First-principles data

Ga2Al3As2Sb3 (11-20) (#160), 4.2 Å film by hybrid DFT (HSE06) → theoretical min. direct gap 2.182 eV